Calculated properties

FeMn₅ [Cmmm] by DFT-PBEsol (remark: doubtful) => lowest optical phonon at the zone centre (negative if imaginary) 162.1 cm⁻¹
Ru₄MnV₅(101) surface [P4/mmm], slab thickness = 11.5 Å by hybrid DFT (HSE06) (remark: doubtful: it includes the strain energy of another functional's geometry) => surface energy 2.88 J/m2
AgBS₂ [R3c] by DFT (LDA) (remark: doubtful: it includes the strain energy of another functional's geometry) => energy of formation -0.36 eV/atom
Pt₅S₅Se₄Te [P3m1], neutral platinum-on-selenium antisite (site 3 of 4), 45-atom supercell by r2SCAN+D3(BJ)-ATM => density of states within about 0.4 eV of the Fermi level 0.182 states/eV per atom
barium metatitanate(110) surface [C2/c], slab thickness = 15.1 Å by hybrid DFT (HSE06) => computed band gap 5.17 eV; vs experiment: BaTiO3 (perovskite): band gap 3.2 eV (approximate, undoped)
Rh2Co3Ni [P3m1], (11-20) surface, 7.7 Å film by DFT-PBEsol => mean distance to the nearest neighbour 2.402 Å, distance between the film's outermost nuclei 6.526 Å, shortest distance between two atoms 2.335 Å
Ta₃Hf₂(001) surface [C2/m], slab thickness = 14.5 Å by r2SCAN+rVV10+SOC => density of states within about 0.2 eV of the Fermi level 1.146 states/eV per atom
barium manganese trioxide [R3m], nitrogen substitutional on oxygen (site 3 of 3), 1-in-18 replacement by r2SCAN+rVV10 => net spin moment of the cell 7 μB, largest spin moment on one atom 2.567 μB
Ag₅CuAu₂ [I4/mmm] by MACE-MPA-0 (machine-learned potential) => volume 17.3 Å³/atom
CoMgB [P4/nmm], neutral cobalt-on-boron antisite, 24-atom supercell, referenced to the pure elements by DFT (r2SCAN) => defect formation energy 2.52 eV
IrCa₄O₆ [R-3c] by DFT (LDA) => computed widest gap near the Fermi level 2.424 eV, computed gap between filled and empty levels 0.000 eV
Al₂CuNiRu(100) surface [I4mm], slab thickness = 8.9 Å by DFT (r2SCAN) => work function 4.07 eV
FeLa₂LiO₆ [R-3], palladium substitutional on lithium, 1-in-4 replacement by DFT-PBEsol (remark: not the ground state) => net spin moment of the cell 10.93 μB, largest spin moment on one atom 2.094 μB
Y₈GeP₃Te₄ [R-3m], neutral tellurium interstitial, 32-atom supercell by hybrid DFT (HSE06) => density of states within about 0.4 eV of the Fermi level 0.283 states/eV per atom
Ni9ZnSb2 [P4/mmm], Ga substituting for Zn, 1 in 4 by r2SCAN+rVV10 => density of states within about 0.4 eV of the Fermi level 0.601 states/eV per atom, spin polarisation near the Fermi level -16.30 %, net spin moment of the cell 3.053 μB, largest spin moment on one atom 0.418 μB
famatinite-type Cu₃AsSe₄, calcium substitutional on copper (site 1 of 2), 1-in-12 replacement by MACE-MPA-0 (machine-learned potential) => substitution energy -2.56 eV
Cd₂Pb₂S₃Te(010) surface [Cm], slab thickness = 6.1 Å by GAM (remark: doubtful: it includes the strain energy of another functional's geometry) => surface energy 0.13 J/m2
Al₂CuIr [Fm-3m], neutral iridium-on-copper antisite, 32-atom supercell, referenced to the pure elements by PET-OMat-S (machine-learned potential) => defect formation energy -1.40 eV
K₂CsBr₃ [I4/mmm] by DFT (r2SCAN) => elastic constant C44 3.90 GPa, Poisson's ratio (Hill average) 0.289, longitudinal speed of sound in a polycrystal 2.744 km/s, transverse speed of sound in a polycrystal 1.494 km/s, elastic Debye temperature 143.8 K
ordered Cd₀.₆Hg₀.₄Te(100) surface [Imm2], slab thickness = 9.2 Å by r2SCAN+D3(BJ) (remark: doubtful: it includes the strain energy of another functional's geometry) => surface energy 0.32 J/m2
Zr₄ScN₅(110) surface [I4/m], slab thickness = 15.2 Å by DFT-PBEsol => surface energy 2.42 J/m2
AuSrP [I4₁md] by DFT (r2SCAN) => volume 23.2 Å³/atom
beryllium diphosphide [C2/c], iridium substitutional on phosphorus (site 1 of 5), 1-in-16 replacement by r2SCAN+rVV10 => substitution energy 1.67 eV
La4Ga2Al [R-3m] by SevenNet-l3i5 (machine-learned potential) => bulk modulus 36 GPa